Computed values

PBEsol ΔSCF on r2SCAN+rVV10 geometries predicts that a surface As atom (bonded to 2 Ga and In; 0.2 Å below the surface's top heavy atom; one of 3 alike) of bare In0.5Ga0.5As(110) (remark: its lab check passed, but had no case like this; the alloy is an ordered stand-in) has a core-level As 3d5/2 binding-energy shift (relative to the substrate's own line) of -0.17 eV.
PBEsol ΔSCF on r2SCAN+rVV10 geometries gives a surface As atom (bonded to 3 Ga, and to Hf of the adsorbate; 0.3 Å below the adsorbate-free surface's top heavy atom) beside the adsorbed product of the step HfCl4 → HfCl3* + Cl* on GaAs(110) (clean surface) (coverage = 0.74/nm2) (remark: its lab check passed, but had no case like this; the product may have lower forms) a core-level As 3d5/2 binding-energy shift (relative to the substrate's own line) of 0.19 eV.
r2SCAN ΔSCF on r2SCAN+rVV10 geometries gives an As atom (bonded to 3 H, and to Rh of the surface) of intact adsorbed AsH3 on bare Rh(111) (coverage 1.01 per nm²) (remark: not checked against measurements; at best metastable, as a reacted form is lower) a core-level As 3d5/2 binding-energy shift (relative to As bonded to 3 H in gaseous AsH3, after adding the adsorbate-free surface's work function) of -1.29 eV, an initial-state part of the As 3d5/2 shift (relative to As bonded to 3 H in gaseous AsH3, after adding the adsorbate-free surface's work function) of 1.95 eV and a final-state (screening) part of the As 3d5/2 shift (relative to As bonded to 3 H in gaseous AsH3, after adding the adsorbate-free surface's work function) of -3.24 eV.
RPBE ΔSCF on r2SCAN+rVV10 geometries gives an As atom (bonded to 3 Cu of the surface) of reacted AsCl3 (split into As (on Cu) and 3 × Cl (on Cu)) on bare Cu(111) (coverage 1.14 per nm²) (remark: not checked against measurements; other products may be lower) a core-level As 3d5/2 binding-energy shift (relative to As bonded to 3 Cl in gaseous AsCl3, after adding the adsorbate-free surface's work function) of -6.51 eV.
r2SCAN ΔSCF on r2SCAN+rVV10 geometries predicts that an As atom (in AsH; bonded to H, and to 3 Mo of the surface) of reacted AsH3 (split into AsH (on Mo) and 2 × H (on Mo)) on 0.5 ML O(3-fold hollow)/Mo(110)-(2×1) (coverage = 0.89/nm2) (remark: not checked against measurements; other products may be lower) has a core-level As 3d5/2 binding-energy shift (relative to As bonded to 3 H in gaseous AsH3, after adding the adsorbate-free surface's work function) of -3.56 eV, an initial-state part of the As 3d5/2 shift (relative to As bonded to 3 H in gaseous AsH3, after adding the adsorbate-free surface's work function) of 0.52 eV and a final-state (screening) part of the As 3d5/2 shift (relative to As bonded to 3 H in gaseous AsH3, after adding the adsorbate-free surface's work function) of -4.08 eV.
PBEsol ΔSCF on r2SCAN+rVV10 geometries gives an As atom (bonded to 4 W of the surface) of reacted AsH3 (split into As (on W) and 3 × H (on W)) on bare W(110) (coverage 0.88 per nm²) (remark: not checked against measurements; other products may be lower) a core-level As 3d5/2 binding-energy shift (relative to As bonded to 3 H in gaseous AsH3, after adding the adsorbate-free surface's work function) of -3.59 eV.